Calculated properties

Compound & Functional & Remark & ΔE_rxn (species adsorbed separately) [eV] \\
\hline
NCCN* → CCN* + N* on Ru(0001) & RPBE//rev-vdW-DF2 & not checked against measurements & -1.38 \\
MoBr(ad) + H(ad) → Mo(ad) + HBr(ad) on Mo(321) & r2SCAN+rVV10//rev-vdW-DF2 & this method puts whole depositions too far uphill & 3.01 \\